{"compound": "Si(100)-2×1 saturated with one NH₂ and one H per dimer (NH₂ groups aligned on one side of the row)", "system": "band of the scissor of CH2 bonded to C and N (mixed with the antisymmetric deformation of CH3 bonded to C; 2 modes per cell) at the reacting site after the step N-H* + Hf(NEtMe)4 → N-Hf(NEtMe)3* + HNEtMe, 1.2 nm² surface cell", "method": "GGA-PBEsol", "remark": "the product may have lower forms", "intensity-weighted centroid of the harmonic frequencies [cm⁻¹]": 1393}
{"compound": "amorphous 4:1:1 indium-gallium-zinc oxide", "system": "In atom (bonded to 5 O; 3.30 Å from the defect) at interstitial H (charge -1; as a hydroxyl; nearest metals In at 2.6 Å, In at 2.7 Å, In at 2.8 Å, Zn at 3.2 Å and In at 3.2 Å)", "method": "LAK on r2SCAN geometries", "remark": "such values missed their lab check, which had only other elements; a learned potential made the glass; it may ionize in a larger cell; metals trap two of the electrons, and in HSE06 such forms are almost never as stable as charge +1", "¹¹⁵In quadrupolar coupling constant C_Q [MHz]": 326}
{"compound": "reaction Ru(dmpd)2* → Ru(CH3C(CH2)CHC(CH2)CH2)(dmpd)* + H* on Ru(10-15) precovered with 5.9 O per nm²", "system": "1.69 nm² cell, dmpd: 2,4-dimethylpentadienyl", "method": "optB88-vdW//rev-vdW-DF2", "remark": "the same calculation in rev-vdW-DF2 missed its lab check on clean surfaces' barriers; the layer rearranges into a higher form than its reference, and a lower one may exist; the search may have missed a lower arrangement of the layer; it binds differently on the clean surface", "transition-state energy relative to that on the clean surface, both referenced to the gas phase [eV]": 1.61}
{"compound": "the reaction Al(acac)I* → Al(acac)* + I* on Al/Cu-terminated η2-CuAl(001) (axes b < c < a)", "system": "acac: acetylacetonate", "method": "rev-vdW-DF2", "TS Al···I distance (bond cleavage) [Å]": 3.22, "magnitude of the imaginary frequency at the transition state in the rigid-slab approximation [cm⁻¹]": 20, "net Bader charge of the adsorbate at the transition state [e]": -1.72, "ZPE correction to the forward barrier [eV]": -0.02}
{"compound": "Y₃Al₅O₁₂ garnet", "system": "Br substitutional on O (Br_O)", "method": "r2SCAN with HSE06 band edges", "remark": "an unsure finite-size correction; the carriers may be the host's own; a charge may not be stable; the host's gap may be too narrow; this method missed its lab check", "(2+/4+) charge transition level above the VBM [eV]": 0.45, "(2+/4+) charge transition level below the CBM [eV]": 5.80}
{"compound": "Au diffusion along the Σ5 (210)[001] symmetric tilt grain boundary in fcc Rh", "method": "r²SCAN", "remark": "this method missed its lab check", "Au–V pair migration energy along [001] (Rh sites) [eV]": 1.54, "Au–V pair migration energy along [1-20] (Rh sites) [eV]": 1.71, "diffusion barrier of the Au interstitial or interstitialcy along [001] [eV]": 1.49, "diffusion barrier of the Au interstitial or interstitialcy along [1-20] [eV]": 2.06}
{"compound": "amorphous Ga-Zn oxide (Ga:Zn = 5:1)", "system": "O atom (bonded to 2 Ga and 1 Zn; 2.48 Å from the defect) at an O vacancy holding two H (charge +2; as one H on metal and a hydroxyl; the missing O was bonded to 2 Ga and 1 Zn; nearest metals Ga at 1.8 Å, Ga at 2.1 Å, Zn at 2.5 Å, Ga at 2.9 Å and Ga at 3.1 Å)", "method": "LAK on r2SCAN geometries", "remark": "such values missed their lab check; a learned potential made the glass", "oxygen-17 quadrupolar coupling C_Q [MHz]": 4.92}
{"compound": "α-cristobalite SiO₂(101) slab bearing 4.9 single silanols (≡Si-OH) per square nanometer of surface", "system": "band of the Si-O stretch of OH bonded to Si (2 modes per cell) at the reacting site before the step Hf-O-H* + SiH(NMe2)3 → Hf-O-SiH(NMe2)2* + HNMe2 (earlier: HfCl4 binds at O-H and loses Cl as HCl, then H2O replaces the grafted group's Cl with OH, releasing HCl (three times)), 1.6 nm² surface cell", "method": "GGA-PBEsol", "mean bond length ⟨r⟩ of the stretching bonds [Å]": 1.623}
{"compound": "a-In-Ga-O (cation ratio In:Ga = 1:5)", "system": "Ga atom (bonded to 4 O; 3.65 Å from the defect) at interstitial H (charge -1; as H on metal; nearest metals Ga at 1.6 Å, In at 2.3 Å, Ga at 3.0 Å, In at 3.1 Å and Ga at 3.2 Å)", "method": "r²SCAN", "remark": "not checked against measurements; a learned potential made the glass; usually not the lowest form at this charge; without the cell's charged background, about 0.2 eV higher per unit of positive charge; with the core hole its sign may differ", "initial-state Ga 1s core-level shift (CLS) from the mean Ga binding energy in the defect-free film [eV]": -0.28, "Ga 1s binding energy shift in the initial-state approximation, relative to the same atom without the defect [eV]": -0.05}
{"compound": "bond-breaking step CF₃CO* → CCF₃* + O* on oxygen-precovered iridium (111), 5.8 O nm⁻²", "system": "supercell area of 1.03 nm²", "method": "optB88-vdW//rev-vdW-DF2", "remark": "the same calculation in rev-vdW-DF2 missed its lab check on clean surfaces' barriers; the barrier may be too high, as the path starts above the reactants' lowest state", "activation barrier relative to the adsorbed reactant [eV]": 1.96, "E_a of the reverse step, with the products adsorbed apart as the reference [eV]": 1.68, "transition-state energy relative to that on the clean surface, both referenced to the gas phase [eV]": 0.75}
{"compound": "cubic In₂O₃", "system": "C substitutional on O (C_O), total magnetization (μB): 1 for q = +3, 0 for q = +2", "method": "HSE", "remark": "it has rearranged away from the named sites; a lower state was found; one charge is never the lowest (negative U); the host also self-traps holes; such values missed their lab check", "emission bandwidth at 0 K for hole capture by a center of charge +2 [eV]": 0.35}
{"compound": "Al(CH3CH(CH2)CH3)3 adsorbed on Al/Sc-terminated Al3Sc(111) precovered with 2.5 (Cp) per nm²", "system": "2.03 nm² cell", "method": "optB88-vdW//rev-vdW-DF2", "remark": "the same calculation in rev-vdW-DF2 missed its lab check on clean surfaces; it binds differently on the clean surface", "coverage-induced change in adsorption energy from the clean surface (positive if weaker) [eV]": 0.20}
{"compound": "m-HfO₂", "system": "defect pair of a W substitutional on Hf and an O-site vacancy (W_Hf–V_O), charge +1, spin 1/2, on the O site with 4 Hf at a mean 2.20 Å, about C1 symmetry, nucleus: O with 1 W at 1.94 Å and 2 Hf at 2.13 to 2.16 Å, 1.94 Å from the atom with the most spin", "method": "HSE", "¹⁷O isotropic hyperfine coupling constant [MHz]": 1.69, "axial component of the ¹⁷O hyperfine tensor, (A∥ − A_iso)/2 [MHz]": -7.63, "site spin magnetisation (Voronoi-cell integration) [electrons]": 0.052, "spin-up minus spin-down p occupation in the atom's PAW sphere [electrons]": 0.017}
{"compound": "zinc-blende InP", "system": "defect pair of a B substitutional on In and H at an interstitial site (B_In–Hᵢ), charge 0, spin 1/2, about C3v symmetry, nucleus: In with 4 P at 2.54 to 2.55 Å, 2.54 Å from the atom with the most spin, mean of 3 alike", "method": "HSE", "remark": "this charge is never the stable one; the isotropic part lacks core polarization", "isotropic part of the ¹¹⁵In hyperfine interaction [MHz]": -79.8, "anisotropic ¹¹⁵In hyperfine interaction constant b (A∥ = a + 2b) [MHz]": -1.95}
{"compound": "wurtzite AlN", "system": "defect pair of an O substitutional on N and a Ti substitutional on Al (O_N–Ti_Al), charge -1, spin 3/2, about C1 symmetry, nucleus: Ti with 3 N at 2.06 to 2.21 Å and 1 O at 2.16 Å, part of the defect and with the most spin", "method": "PBEsol on HSE06 geometries", "remark": "transition-metal guests' couplings missed their lab check; the orbital term is left out, and may be large", "dipolar hyperfine constant T for ⁴⁷Ti (A∥ = a_iso + 2T) [MHz]": -1.96}
{"compound": "reactant-side complex (gas-phase protolysis, W(NH₂)F₅ + NH₃ → W(NH₂)₂F₄ + HF)", "system": "spin singlet", "method": "ωB97M-V//ωB97X-D3(BJ)", "remark": "not checked against measurements", "enthalpy relative to the separated reactants at 298 K [kJ mol⁻¹]": -61.8}
{"compound": "tetragonal BaTiO₃", "space_group": "P4mm, #99", "system": "As substitutional on O (As_O), at the 1b Wyckoff position with 2 Ti nearest neighbours, average distance 2.05 Å", "method": "HSE", "remark": "the perfect host is probably unstable at 0 K; an unsure finite-size correction; the host's gap is unsure; not checked against measurements", "(5+/7+) charge transition level above the VBM [eV]": 1.31, "(5+/7+) charge transition level below the CBM [eV]": 2.04}
{"compound": "O vacancy close to the GaN(0001)/Al₂O₃ interface", "system": "2.9 Å into the amorphous Al2O3 from interface 2, the N face, (000-1), of GaN against Al2O3, total charge +1, reaction: H in the O vacancy → the vacancy + H on a nearby anion", "method": "r2SCAN + transition-state theory with a kT/h prefactor", "remark": "one path at one site in one model; the products have a lower arrangement; not checked against measurements", "log10 of the reverse-reaction rate per second with zero-point vibrational energy correction, 125 °C": 10.2, "log10 of the reverse-reaction rate per second with zero-point vibrational energy correction, 400 °C": 11.6}
{"compound": "an O vacancy in amorphous In-W-Zn oxide (In:W:Zn = 3:1:2)", "system": "24 sampled sites that can trap electrons, Fermi level at the conduction band minimum", "method": "HSE", "remark": "a learned potential made the glass; not checked against measurements; single trapped electrons weren't searched, and may be lower in hybrids", "percentage of sites with q = 0 as the lowest-energy charge state [%]": 75, "percentage of sites with q = +2 as the lowest-energy charge state [%]": 25}
{"compound": "alpha-Al₂O₃", "space_group": "R-3c, #167", "system": "defect pair of a Ca substitutional on Al and a Zr substitutional on Al (Ca_Al–Zr_Al), charge +1, spin 1/2, about C1 symmetry, nucleus: Al with 6 O at 1.79 to 2.19 Å, 2.19 Å from the atom with the most spin", "method": "r2SCAN on HSE06 geometries", "quadrupole coupling constant C_Q(²⁷Al) [MHz]": -6.82, "site spin magnetisation (Voronoi-cell integration) [electrons]": -0.005}
{"compound": "aqueous cleavage of the Si-Ge bond of SiH2-Ge on an edge of a ten-atom cage cut from silicon and capped with H, as on a (100) face, with Si elsewhere (a cluster model of SiGe) by HF", "system": "3 added explicit waters, c(etchant) = 1 mol/L, along the associative path", "method": "ωB97M-V/SMD//B3LYP-D4", "remark": "this method missed its lab check; rough, as its top isn't a saddle; ωB97M-V's barriers for Ge and SiGe are far above those from measured etch rates", "contribution of the gas-phase electronic energy to Δ‡G at T = 25 °C [kJ mol⁻¹]": 102.5, "contribution of implicit solvation to the free energy of activation at 25 °C [kJ mol⁻¹]": -57.8, "zero-point component ΔE_ZPE of the Gibbs activation energy at 25 °C [kJ mol⁻¹]": 1.3, "thermal enthalpy contribution to the Gibbs free energy of activation at 25 °C [kJ mol⁻¹]": 2.2, "contribution of the entropy of activation to ΔG‡ at 25 °C (−TΔS‡) [kJ mol⁻¹]": 46.4}
{"compound": "interstitial hydrogen near the interface between HfO₂ and Si(001)", "system": "0.8 Å into the amorphous HfO2 from interface 2, the lower (001) face of Si against HfO2, bonded to 1 O at charge +1, bonded to 2 Hf at charge -1", "method": "HISS", "remark": "one site in one model; its rebonding leaves an atom further out short of a bond; its depth differs with its charge; the same calculation in HSE06 missed its lab check", "effective electron correlation energy, U_eff, of the defect in charge state 0 [eV]": -2.53}
{"compound": "clean 4H-SiC (11-20)", "system": "surface Si atom (bonded to 3 C, and to C of the adsorbate; 0.1 Å below the adsorbate-free surface's top heavy atom; Si-C 1.82 to 1.92 Å, Si-adsorbate C 1.91 Å) beside intact adsorbed aniline, areal coverage of 0.93 per square nanometer", "method": "r2SCAN on r2SCAN+rVV10 geometries", "ground-state QTAIM charge of Si [e]": 2.74, "Bader charge of Si with the core hole (hole charge included) [e]": 1.69}
{"compound": "gaseous SbH2(NCO)", "system": "name: dihydrido(isocyanato)antimony", "method": "binary-encounter-Bethe (BEB) theory on G0W0 levels//ωB97X-D3(BJ)", "remark": "not checked against measurements", "electron-impact total ionization cross section (TICS) at 10 eV [Å²]": 0.00547, "electron-impact total ionization cross section (TICS) at 12 eV [Å²]": 0.397, "electron-impact total ionization cross section (TICS) at 15 eV [Å²]": 1.47, "electron-impact total ionization cross section (TICS) at 20 eV [Å²]": 3.64, "electron-impact total ionization cross section (TICS) at 30 eV [Å²]": 6.77, "electron-impact total ionization cross section (TICS) at 50 eV [Å²]": 9.25}